First-principles data

TiN(111) with a full O layer on the sites of the next N layer and one third of the O terminated by H, versus amorphous SiO2 (4.1 OH/nm²), initial uptake of (cyclopentadienyl)trimethoxohafnium with no inhibitor, precursor pressure at the surface 10 Pa by transition-state theory on r2SCAN+rVV10 (no better than guessing on published processes) (remark: this method missed its lab check on sticking probabilities; first steps on ideal surfaces, not a film's selectivity; one patch of a glass that a learned potential made; the slab has a lower form; this approach missed its lab check on selectivity; uptake on oxidised TiN may be too high) -> base-10 logarithm of the oxidized-TiN-to-SiO2 uptake rate ratio at 150 °C 0.0, base-10 logarithm of the oxidized-TiN-to-SiO2 uptake rate ratio at 250 °C 0.0, base-10 logarithm of the oxidized-TiN-to-SiO2 uptake rate ratio at 350 °C 0.6